Calculated properties

CuFe(BO3)2 (R-3) | r²SCANh | largest atom-resolved magnetic moment: 4.01 μB | magnetisation μ0M: 0.41 T | energy of the lowest non-ferromagnetic order relative to the ferromagnetic state: -138 meV per magnetic atom
Sr9Ni2Pd19 (P-3m1) | DFT-r2SCAN (remark: the magnetic order is undecided) | largest atom-resolved magnetic moment: 0.82 μB | magnetisation μ0M: 0.04 T | magnitude of the spin polarisation of the Fermi-level density of states: 26 % | energy of the lowest non-ferromagnetic order relative to the ferromagnetic state: 1 meV per magnetic atom